{"compound": "aqueous-phase B–O bond-breaking reaction between HF and [BF3-OH]⁻", "system": "3 further explicit waters, etchant at 1 mol/L, direct path with no adduct", "method": "ωB97M-V/SMD//B3LYP-D4", "remark": "this method missed its lab check", "electronic complexation energy (reactant complex minus separated reactants) [kJ/mol]": -34.7, "electronic energy of the transition state relative to the separated reactants (B-F forms and B-O breaks) [kJ/mol]": 79.5, "ΔE_elec of the product complex vs. separated reactants [kJ/mol]": -61.0}
{"compound": "the aqueous cleavage of the Si-H bond of SiH(SiH3)2-H (a cluster model of silicon) by HF2⁻", "system": "6 further explicit waters, etchant at 1 mol/L, associative path", "method": "ωB97M-V/SMD//B3LYP-D4", "remark": "this method missed its lab check", "electronic complexation energy (reactant complex minus separated reactants) [kJ/mol]": -16.9, "electronic energy of transition state 1 (silicon–fluorine bond formation) referenced to the infinitely separated reactants [kJ/mol]": 41.5, "ΔEel(separated reactants → intermediate adduct) [kJ/mol]": 29.9, "ΔEel(TS2, Si–H cleavage + H transfer) vs. separated reactants [kJ/mol]": 46.2, "ΔE_elec of the product complex vs. separated reactants [kJ/mol]": -67.1}
{"compound": "Si-O hydrolysis aided by F⁻ (aqueous, SiO2 modeled as the cluster Si(OH)3-OSi(OH)3)", "system": "3 further explicit waters, etchant at 1 mol/L, associative path", "method": "ωB97M-V/SMD//B3LYP-D4", "remark": "this method missed its lab check", "electronic complexation energy (reactant complex minus separated reactants) [kJ/mol]": -84.4, "relative electronic energy of TS1 (Si–O formation and H transfer, separated reactants set to zero) [kJ/mol]": -26.6, "ΔEel(separated reactants → intermediate adduct) [kJ/mol]": -24.0, "E_elec(TS2, Si–O breaking and H transfer) − E_elec(separated reactants) [kJ/mol]": -22.0, "ΔE_elec of the product complex vs. separated reactants [kJ/mol]": -79.8}
{"compound": "wet-chemical oxidation of the Ge–Ge bond in the germanium model Ge(GeH3)2F-GeH3 with aqueous H2O2 as the oxidant", "system": "3 further explicit waters, etchant at 1 mol/L, multistep oxidation", "method": "ωB97M-V/SMD//B3LYP-D4", "remark": "this method missed its lab check", "electronic complexation energy (reactant complex minus separated reactants) [kJ/mol]": -35.0, "electronic energy change from the isolated reactants to the first TS (germanium–oxygen bond formation and 2 hydrogen transfers) [kJ/mol]": 22.1, "ΔEel(separated reactants → intermediate adduct) [kJ/mol]": 21.1, "electronic energy of the second transition state relative to the separated reactants (Ge-O forms, Ge-Ge breaks and O-O breaks) [kJ/mol]": 80.0, "ΔE_elec of the product complex vs. separated reactants [kJ/mol]": -407.6}
{"compound": "H3O⁺-assisted cleavage of the Si–O bond by HF in water for the Si(OSiH3)3-OH cluster model of SiO2", "system": "3 further explicit waters, etchant at 1 mol/L, its parts already together, associative path", "method": "ωB97M-V/SMD//B3LYP-D4", "remark": "this method missed its lab check", "electronic complexation energy (reactant complex minus separated reactants) [kJ/mol]": -41.6, "electronic energy change from the isolated reactants to the first TS (silicon–fluorine bond formation and 2 hydrogen transfers) [kJ/mol]": -5.7, "electronic energy ΔE of the first intermediate (an adduct) with the separated reactants as zero [kJ/mol]": -29.6, "ΔE(TS2, H transfer) relative to separated reactants [kJ/mol]": -28.1, "electronic energy of the second intermediate (adduct) relative to the isolated reactants [kJ/mol]": -50.7, "E_elec(TS3, Si–O cleavage) − ΣE_elec(isolated reactants) [kJ/mol]": -37.2}
{"compound": "H3O⁺-assisted hydrolysis of Si(OSiH3)2(CH3)–OSiH3 (a cluster mimicking low-k organosilica) at the Si–O bond in water", "system": "3 further explicit waters, etchant at 1 mol/L, associative path", "method": "ωB97M-V/SMD//B3LYP-D4", "remark": "this method missed its lab check; probably too high, as the hydronium must stay beside the bond", "electronic complexation energy (reactant complex minus separated reactants) [kJ/mol]": -32.4, "relative electronic energy of TS1 (Si–O formation and H transfer, separated reactants set to zero) [kJ/mol]": 30.0, "ΔEel(separated reactants → intermediate adduct) [kJ/mol]": 18.1, "ΔE(TS2, Si–O cleavage) relative to separated reactants [kJ/mol]": 20.9, "ΔE_elec of the product complex vs. separated reactants [kJ/mol]": -13.1}
{"compound": "Si-Si bond cleavage in Si(SiH3)2F-SiH3 (a cluster model of silicon) by F⁻ in aqueous solution", "system": "3 further explicit waters, etchant at 1 mol/L, associative path", "method": "ωB97M-V/SMD//B3LYP-D4", "remark": "this method missed its lab check", "electronic complexation energy (reactant complex minus separated reactants) [kJ/mol]": -37.5, "electronic energy ΔE of the first intermediate (an adduct) with the separated reactants as zero [kJ/mol]": -65.3, "ΔE_elec of INT2 (bond broken, new group on the center) vs. separated reactants [kJ/mol]": -3.3, "electronic energy of the third transition state relative to the separated reactants (Si-O forms and H transfer) [kJ/mol]": 15.9, "ΔE_elec of the product complex vs. separated reactants [kJ/mol]": -156.2}
{"compound": "HF2⁻-induced splitting of the Si–N bond of the water-solvated silicon nitride cluster Si(NH2)(OH)2-N(SiH3)2", "system": "3 further explicit waters, etchant at 1 mol/L, associative path", "method": "ωB97M-V/SMD//B3LYP-D4", "remark": "this method missed its lab check", "electronic complexation energy (reactant complex minus separated reactants) [kJ/mol]": -70.7, "electronic energy of transition state 1 (silicon–fluorine bond formation) referenced to the infinitely separated reactants [kJ/mol]": -38.6, "electronic energy ΔE of the first intermediate (an adduct) with the separated reactants as zero [kJ/mol]": -97.0, "Eel(TS2, Si–F forming) − Eel(separated reactants) [kJ/mol]": -68.0, "electronic energy of the second intermediate (adduct) relative to the isolated reactants [kJ/mol]": -108.3, "electronic energy of TS3 (H transfer) relative to the separated reactants [kJ/mol]": -49.9}
{"compound": "the aqueous cleavage of the Zr-O bond of Zr(OH)3-OSi(OH)3 (a cluster model of a silicate of Zr) by HF with H3O⁺", "system": "3 further explicit waters, etchant at 1 mol/L, its parts already together, a path on which the metal first binds the new group", "method": "ωB97M-V/SMD//B3LYP-D4", "remark": "this method missed its lab check; includes the metal's uptake of water; the metal may hold too few waters; forms with a further bridge, which can be much lower, were left out", "electronic complexation energy (reactant complex minus separated reactants) [kJ/mol]": -173.0, "electronic energy of transition state 1 (zirconium–fluorine bond formation) referenced to the infinitely separated reactants [kJ/mol]": -156.3, "ΔE_elec(separated reactants → IM1, bond unbroken, new metal-bound group other than H2O) [kJ/mol]": -214.3, "ΔE_elec of transition state TS2 (2-fold H transfer) vs. separated reactants [kJ/mol]": -159.1, "electronic energy change from separated reactants to the second intermediate, in which the metal has gained a ligand other than water and the bond is still intact [kJ/mol]": -176.6, "E_elec(TS3, Zr–O cleavage) − ΣE_elec(isolated reactants) [kJ/mol]": -147.7}
{"compound": "the aqueous cleavage of the Ge-Ge bond of Ge(GeH3)(SiH3)(OH)-GeH3 (a cluster model of SiGe) by OH⁻", "system": "3 further explicit waters, etchant at 1 mol/L, associative path", "method": "ωB97M-V/SMD//B3LYP-D4", "remark": "this method missed its lab check", "electronic complexation energy (reactant complex minus separated reactants) [kJ/mol]": -53.9, "relative electronic energy of TS1 (Ge–O formation and H transfer, separated reactants set to zero) [kJ/mol]": -27.4, "electronic energy ΔE of the first intermediate (an adduct) with the separated reactants as zero [kJ/mol]": -37.4, "Eel(TS2, Ge–Ge breaking) − Eel(separated reactants) [kJ/mol]": -0.8, "ΔE_elec of INT2 (bond broken, new group on the center) vs. separated reactants [kJ/mol]": -12.2, "electronic energy of TS3 (H transfer) relative to the separated reactants [kJ/mol]": 30.3}
{"compound": "Si–O hydrolysis (cluster: Si(OH)3-OSi(OH)3, model for: SiO2, reagent and solvent: water)", "system": "3 further explicit waters, in pure water, associative path", "method": "ωB97M-V/SMD//B3LYP-D4", "remark": "this method missed its lab check", "electronic complexation energy (reactant complex minus separated reactants) [kJ/mol]": -64.4, "electronic energy change from the isolated reactants to the first TS (silicon–oxygen bond formation and 2 hydrogen transfers) [kJ/mol]": 16.8, "ΔEel(separated reactants → intermediate adduct) [kJ/mol]": 13.8, "E_elec(TS2, Si–O breaking and H transfer) − E_elec(separated reactants) [kJ/mol]": 15.1, "ΔE_elec of the product complex vs. separated reactants [kJ/mol]": -45.3}
{"compound": "HF2⁻-induced splitting of the Si–N bond of the water-solvated silicon nitride cluster Si(NH2)(OH)2-NH2", "system": "3 further explicit waters, etchant at 1 mol/L, associative path", "method": "ωB97M-V/SMD//B3LYP-D4", "remark": "this method missed its lab check", "electronic complexation energy (reactant complex minus separated reactants) [kJ/mol]": -67.0, "electronic energy of transition state 1 (silicon–fluorine bond formation) referenced to the infinitely separated reactants [kJ/mol]": -39.1, "electronic energy ΔE of the first intermediate (an adduct) with the separated reactants as zero [kJ/mol]": -111.2, "electronic energy of the second intermediate (adduct) relative to the isolated reactants [kJ/mol]": -109.7, "ΔE(TS2, Si–N cleavage) relative to separated reactants [kJ/mol]": -89.9, "ΔE_elec of the product complex vs. separated reactants [kJ/mol]": -139.8}
{"compound": "the aqueous cleavage of the Si-O bond of Si(OH)3-OSi(OSiH3)3 (a cluster model of SiO2) by F⁻", "system": "3 further explicit waters, etchant at 1 mol/L, associative path", "method": "ωB97M-V/SMD//B3LYP-D4", "remark": "this method missed its lab check", "electronic complexation energy (reactant complex minus separated reactants) [kJ/mol]": -65.2, "electronic energy of transition state 1 (silicon–fluorine bond formation) referenced to the infinitely separated reactants [kJ/mol]": -62.1, "ΔEel(separated reactants → intermediate adduct) [kJ/mol]": -74.8, "ΔE(TS2, Si–O cleavage) relative to separated reactants [kJ/mol]": -36.5, "ΔE_elec of the product complex vs. separated reactants [kJ/mol]": -49.7}
{"compound": "the aqueous oxidation of the Ge-H bond of GeH(GeH3)2-H (a cluster model of germanium) by Cl2", "system": "3 further explicit waters, etchant at 1 mol/L", "method": "ωB97M-V/SMD//B3LYP-D4", "remark": "this method missed its lab check", "electronic complexation energy (reactant complex minus separated reactants) [kJ/mol]": -9.4, "ΔE_elec of the product complex vs. separated reactants [kJ/mol]": -351.6}
{"compound": "the aqueous oxidation of the Ge-H bond of GeH(GeH3)(OH)-H (a cluster model of germanium) by HO2⁻", "system": "3 further explicit waters, etchant at 1 mol/L, multistep oxidation", "method": "ωB97M-V/SMD//B3LYP-D4", "remark": "this method missed its lab check", "electronic complexation energy (reactant complex minus separated reactants) [kJ/mol]": -40.0, "ΔEel(separated reactants → intermediate adduct) [kJ/mol]": -42.0, "ΔE_elec of the product complex vs. separated reactants [kJ/mol]": -420.9}
{"compound": "In–O bond cleavage in In(OH)F(H2O)-OIn(OH)2(H2O) (a cluster model of In2O3) by H3PO4 in aqueous solution", "system": "3 further explicit waters, etchant at 1 mol/L, a path on which the metal first binds the new group", "method": "ωB97M-V/SMD//B3LYP-D4", "remark": "this method missed its lab check; includes the metal's uptake of water; the metal may hold too few waters; forms with a further bridge, which can be much lower, were left out", "electronic complexation energy (reactant complex minus separated reactants) [kJ/mol]": -169.4, "electronic energy of transition state 1 (indium–oxygen bond formation) referenced to the infinitely separated reactants [kJ/mol]": -163.2, "relative electronic energy of the intermediate with the bond uncleaved and a new ligand other than water at the metal center (separated reactants = 0) [kJ/mol]": -214.5, "ΔE(TS2, In–O cleavage) relative to separated reactants [kJ/mol]": -167.3, "ΔE_elec of the product complex vs. separated reactants [kJ/mol]": -168.1}
{"compound": "H2PO4⁻-promoted hydrolytic scission of the Si–N bond of the Si3N4 model cluster Si(NHSiH3)2(NH2)-NH2 in water", "system": "3 further explicit waters, etchant at 1 mol/L, associative path", "method": "ωB97M-V/SMD//B3LYP-D4", "remark": "this method missed its lab check", "electronic complexation energy (reactant complex minus separated reactants) [kJ/mol]": -43.3, "electronic energy of transition state 1 (silicon–oxygen bond formation) referenced to the infinitely separated reactants [kJ/mol]": -38.5, "electronic energy ΔE of the first intermediate (an adduct) with the separated reactants as zero [kJ/mol]": -84.6, "ΔE(TS2, H transfer) relative to separated reactants [kJ/mol]": -37.8, "electronic energy of the second intermediate (adduct) relative to the isolated reactants [kJ/mol]": -99.5, "ΔE‡_elec (separated reactants → TS3, Si–O bond formation) [kJ/mol]": -66.7}
{"compound": "wet-etch reaction in which aqueous OH⁻ breaks the Si-Si bond of silicon modeled as a SiH2(OH)-SiF3 cluster", "system": "3 further explicit waters, etchant at 1 mol/L, associative path", "method": "ωB97M-V/SMD//B3LYP-D4", "remark": "this method missed its lab check", "electronic complexation energy (reactant complex minus separated reactants) [kJ/mol]": -90.5, "electronic energy change from the isolated reactants to the first TS (silicon–oxygen bond formation and 2 hydrogen transfers) [kJ/mol]": -48.4, "electronic energy ΔE of the first intermediate (an adduct) with the separated reactants as zero [kJ/mol]": -106.8, "Eel(TS2, Si–Si breaking) − Eel(separated reactants) [kJ/mol]": -100.2, "ΔE_elec of INT2 (bond broken, new group on the center) vs. separated reactants [kJ/mol]": -147.3, "electronic energy of the third transition state relative to the separated reactants (2 Si-O bonds form and H transfer) [kJ/mol]": -86.3}
{"compound": "GeH(SiH3)2-H + H2O2 reaction (aqueous Ge-H oxidation, cluster model of SiGe)", "system": "3 further explicit waters, etchant at 1 mol/L, one-step oxidation", "method": "ωB97M-V/SMD//B3LYP-D4", "remark": "this method missed its lab check", "electronic complexation energy (reactant complex minus separated reactants) [kJ/mol]": -19.6, "ΔE_elec of the product complex vs. separated reactants [kJ/mol]": -386.3}
{"compound": "Hf–O bond cleavage in Hf(OH)3-OHf(OH)3 (a cluster model of HfO2) by HBr in aqueous solution", "system": "3 further explicit waters, etchant at 1 mol/L, its parts already together, a path on which the metal first binds the new group", "method": "ωB97M-V/SMD//B3LYP-D4", "remark": "this method missed its lab check; includes the metal's uptake of water; the metal may hold too few waters; forms with a further bridge, which can be much lower, were left out", "electronic complexation energy (reactant complex minus separated reactants) [kJ/mol]": -188.4, "electronic energy of transition state 1 (hafnium–bromine bond formation) referenced to the infinitely separated reactants [kJ/mol]": -163.7, "relative electronic energy of the intermediate with the bond uncleaved and a new ligand other than water at the metal center (separated reactants = 0) [kJ/mol]": -204.2, "ΔE(TS2, Hf–O cleavage) relative to separated reactants [kJ/mol]": -144.0, "ΔE_elec of the product complex vs. separated reactants [kJ/mol]": -159.7}
{"compound": "aqueous Si(OH)2F-OSi(OH)3 + OH⁻ reaction (Si–O cleavage, SiO2 cluster model)", "system": "2 further explicit waters, etchant at 1 mol/L, associative path", "method": "ωB97M-V/SMD//B3LYP-D4", "remark": "this method missed its lab check", "electronic complexation energy (reactant complex minus separated reactants) [kJ/mol]": -127.4, "relative electronic energy of TS1 (Si–O formation and H transfer, separated reactants set to zero) [kJ/mol]": -93.3, "ΔEel(separated reactants → intermediate adduct) [kJ/mol]": -138.4, "ΔE(TS2, Si–O cleavage) relative to separated reactants [kJ/mol]": -92.8, "ΔE_elec of the product complex vs. separated reactants [kJ/mol]": -113.5}
{"compound": "aqueous Sn(OH)2F-OSn(OH)3 + OH⁻ reaction (Sn–O cleavage, SnO2 cluster model)", "system": "3 further explicit waters, etchant at 1 mol/L, hydrolysis", "method": "ωB97M-V/SMD//B3LYP-D4", "remark": "this method missed its lab check; includes the metal's uptake of water; the metal may hold too few waters; forms with a further bridge, which can be much lower, were left out", "electronic complexation energy (reactant complex minus separated reactants) [kJ/mol]": -252.6, "ΔE_elec(TS, Sn–O cleavage) vs. separated reactants [kJ/mol]": -206.8, "ΔE_elec of the product complex vs. separated reactants [kJ/mol]": -225.9}
{"compound": "Sc–N bond cleavage in Sc(OH)2(H2O)-NHSc(OH)2(H2O) (a cluster model of ScN) by HF in aqueous solution", "system": "3 further explicit waters, etchant at 1 mol/L, a path on which the metal first binds the new group", "method": "ωB97M-V/SMD//B3LYP-D4", "remark": "this method missed its lab check; includes the metal's uptake of water; the metal may hold too few waters; forms with a further bridge, which can be much lower, were left out", "electronic complexation energy (reactant complex minus separated reactants) [kJ/mol]": -181.2, "electronic energy of transition state 1 (scandium–fluorine bond formation) referenced to the infinitely separated reactants [kJ/mol]": -127.6, "relative electronic energy of the intermediate with the bond uncleaved and a new ligand other than water at the metal center (separated reactants = 0) [kJ/mol]": -206.6, "E_elec(TS2, Sc–N breaking and H transfer) − E_elec(separated reactants) [kJ/mol]": -131.8, "ΔE_elec of the product complex vs. separated reactants [kJ/mol]": -232.8}
{"compound": "hydrolytic cleavage of the Si-Si bond of SiH2(OH)-SiH2SiH3 in liquid water (cluster model for Si)", "system": "3 further explicit waters, in pure water, direct path with no adduct", "method": "ωB97M-V/SMD//B3LYP-D4", "remark": "this method missed its lab check", "electronic complexation energy (reactant complex minus separated reactants) [kJ/mol]": -31.4, "electronic energy of the first transition state relative to the separated reactants (Si-O forms, Si-Si breaks and H transfer) [kJ/mol]": 43.5, "electronic energy of intermediate IM (target bond cleaved, entering group bonded to the central atom) measured from the separated-reactant limit [kJ/mol]": 20.6, "ΔE_elec of transition state TS2 (2-fold H transfer) vs. separated reactants [kJ/mol]": 35.1, "ΔE_elec of the product complex vs. separated reactants [kJ/mol]": -125.9}